Simulation summary

| formula | space group | functional | shear modulus [GPa] | Young's modulus [GPa] |
|---|---|---|---|---|
| TaCrO<sub>5</sub> | P4/n | r2SCAN+U+rVV10 | 57 | 128 |
| Ta<sub>2</sub>InBiO<sub>8</sub> | P2/c | r2SCAN+rVV10 | 69 | 183 |